Calculated properties

HSE run on monoclinic HfO2 [P21/c], C on O's site next to Nb on Hf's site, charge +2, spin 1/2, on the O site with 3 Hf at a mean 2.08 Å, about C1 symmetry, nucleus: Hf with 7 O at 2.02 to 2.24 Å, 3.1 Å from the atom with the most spin (remark: hardly checked against measurements for such a metal; the isotropic part lacks core polarization) finished: ¹⁷⁷Hf Fermi contact hyperfine interaction = 29.6 MHz, ¹⁷⁷Hf anisotropic hyperfine parameter b (A∥ = a + 2b) = 2.09 MHz